{"compound": "Pt(111) slab with adsorbed atomic P", "method": "rev-vdW-DF2", "remark": "this method missed its lab check", "formation energy referenced to gas-phase PH3 and H2 [eV]": -2.35}
{"compound": "NH2 adsorbate on Ir(111) with a preadsorbed Me-amd density of 2.5 nm⁻²", "system": "1.61 nm² cell, Me-amd: N,N'-dimethylacetamidinate", "method": "r²SCAN+rVV10//rev-vdW-DF2", "remark": "the same calculation in rev-vdW-DF2 missed its lab check on clean surfaces", "formation energy referenced to gas-phase NH3 and H2 [eV]": -0.23}
{"compound": "Ga replacing As near the interface between an Al2O3 overlayer and cation-terminated In0.5Ga0.5As(001)", "system": "2.6 Å into the In0.5Ga0.5As from interface 1, the upper cation-terminated (001) face of In0.5Ga0.5As against Al2O3, at a site bonded to 2 Ga + 2 In, Fermi level at the VBM of In0.5Ga0.5As, against α-Ga and grey As", "method": "DFT (r2SCAN)", "remark": "one site in one model; not checked against measurements", "formation energy for a defect charge of -2 [eV]": 2.87}
{"compound": "[CH3][N]1[Si]2[N]([CH3])[C]12[CH3] adsorbed on Ni(111)", "method": "optB88-vdW//rev-vdW-DF2", "remark": "the same calculation in rev-vdW-DF2 missed its lab check", "energy of formation from CH4(g), NH3(g), SiH4(g) and H2(g) [eV]": 1.97}
{"compound": "SiH3SiH2 on Si-terminated C54 TiSi2(111) with 5.9 preadsorbed I atoms per nm²", "system": "supercell area of 1.36 nm²", "method": "RPBE//rev-vdW-DF2", "remark": "the same calculation in rev-vdW-DF2 missed its lab check on clean surfaces; the layer rearranges into a higher form than its reference, and a lower one may exist; the layer has a lower arrangement that the search missed", "formation energy referenced to gas-phase SiH4 and H2 [eV]": 0.84, "adsorption energy difference from the bare surface (positive if weaker) [eV]": 0.72}
{"compound": "oxygen vacancy near the interface of (0001)-oriented GaN with Al2SiO5", "system": "1.1 Å into the amorphous Al2SiO5 from interface 2, the N face, (000-1), of GaN against Al2SiO5, at a site bonded to 2 Al + 1 Si, Fermi level at the VBM of GaN, against O2 molecules", "method": "hybrid DFT (HSE06)", "remark": "one site in one model; a lower structure may be missing; not checked against measurements", "formation energy for a defect charge of +2 [eV]": 0.59}
{"compound": "vacant O site in amorphous Ga–Sn–Zn oxide (Ga:Sn:Zn = 1:2:4)", "system": "averaged over sites, E_F = CBM, ½O2 reference", "method": "HSE06 (relaxed in HSE06)", "remark": "a learned potential made the glass; not checked against measurements; some of its traps are shallow in r2SCAN, and may ionise in a larger cell", "energy of formation for charge state 0 [eV]": 3.38}
{"compound": "O vacancy near the amorphous La2O3/amorphous HfO2 interface", "system": "distance to interface 2 = 4.1 Å, in a-HfO2, Hf coordination number 3, E_F − E_VBM(a-La2O3) = 0, μ from the O2 molecule", "method": "hybrid DFT (HSE06)", "remark": "one site in one model; not checked against measurements", "formation energy for a defect charge of +1 [eV]": 3.26, "formation energy for a defect charge of 0 [eV]": 6.41, "formation energy for a defect charge of -1 [eV]": 10.66, "formation energy for a defect charge of -2 [eV]": 14.83}
{"compound": "Ga vacancy near the SiO2 interface on both polar faces of Al0.25Ga0.75N", "system": "1.2 Å into the Al0.25Ga0.75N from interface 2, the N face, (000-1), of Al0.25Ga0.75N against SiO2, at a site bonded to 4 N, Fermi level at the VBM of Al0.25Ga0.75N, against α-Ga", "method": "HISS", "remark": "one site in one model; includes a wider rearrangement of the stack; not converged with the cell's size; a hybrid's energy for a metal is a doubtful reference; not checked against measurements", "formation energy for a defect charge of +2 [eV]": 1.65, "formation energy for a defect charge of +1 [eV]": 3.85, "formation energy for a defect charge of 0 [eV]": 6.35}
{"compound": "O-site F dopant in a-InGaZnO4 (270 K/ps quench)", "system": "O site with bond lengths of 1.90, 2.04 Å (O–Ga) and 2.12, 2.30 Å (O–In) before defect formation, ε_F at the CBM, μ = ½E(F2) and ½E(O2)", "method": "hybrid DFT (HSE06)", "remark": "a learned potential made the glass; not checked against measurements; one site in one model; includes a lasting rearrangement of the glass", "energy of formation for charge state +1 [eV]": -0.94}
{"compound": "CH2OH on Ru(0001) precovered with C(CH2)3 (trimethylenemethane) at 2.9 per nm²", "system": "1.02 nm² cell, tmm: trimethylenemethane", "method": "optB88-vdW//rev-vdW-DF2", "remark": "the same calculation in rev-vdW-DF2 missed its lab check on clean surfaces", "formation energy referenced to gas-phase CH4, H2O and H2 [eV]": 1.56, "adsorption energy difference from the bare surface (positive if weaker) [eV]": 0.74}
{"compound": "Al(Me-amd)(C2H5) adsorbed on Al/Cu-terminated η2-CuAl(001) (axes b < c < a)", "system": "Me-amd: N,N'-dimethylacetamidinate", "method": "optB88-vdW//rev-vdW-DF2", "remark": "the same calculation in rev-vdW-DF2 missed its lab check", "E_f (vs. Al(s), CH4(g), NH3(g), H2(g)) [eV]": 2.20}
{"compound": "atomic H adsorbed on Ni-terminated δ-Ni2Si(100) (axes b < a < c) precovered with 7.6 H per nm²", "system": "supercell area of 1.05 nm²", "method": "optB88-vdW//rev-vdW-DF2", "remark": "the same calculation in rev-vdW-DF2 missed its lab check on clean surfaces", "formation energy with H2(g) as the reference state [eV]": -0.11, "adsorption energy difference from the bare surface (positive if weaker) [eV]": 0.10}
{"compound": "oxygen vacancy near the interface of (0001)-oriented Al0.25Ga0.75N with Al2O3", "system": "3.1 Å from the Ga-face Al0.25Ga0.75N (0001) interface (interface 1) into the amorphous Al2O3, bonded to 3 Al, E_F at the Al0.25Ga0.75N VBM, O2-molecule reservoir", "method": "hybrid DFT (HSE06)", "remark": "one site in one model; not checked against measurements", "formation energy for a defect charge of +1 [eV]": 3.79, "formation energy for a defect charge of 0 [eV]": 6.42}
{"compound": "a-In-Ga-Zn-O (In:Ga:Zn = 10:1:1) containing an F_i defect", "system": "site where it relaxes to a fluoride ion in charge state -1, F coordinated to two In atoms at 2.04 and 2.08 Å, E_F at the CBM, relative to ½F2", "method": "hybrid DFT (HSE06)", "remark": "a learned potential made the glass; not checked against measurements; one site in one model", "energy of formation for charge state -1 [eV]": -2.96}
{"compound": "adsorbed NH2 on Mo(321) with preadsorbed C6H6 at 1.2 per nm²", "system": "supercell area of 1.67 nm²", "method": "r²SCAN+rVV10//rev-vdW-DF2", "remark": "the same calculation in rev-vdW-DF2 missed its lab check on clean surfaces", "formation energy referenced to gas-phase NH3 and H2 [eV]": -1.81}